| Compound | Case | Method | Remark | Energy change of the overall reaction per etched atom [eV] |
|---|---|---|---|---|
| β-ZrF4(100) | reaction Zr* + 4 F* + 2 Hhfac(g) → Zr vacancy + ZrF2(hfac)2(g) + 2 HF(g) at a top Zr atom (originally bonded to 6 F), 1.54 nm² cell | r2SCAN+rVV10 | this method missed its lab check on which materials etch | 3.03 |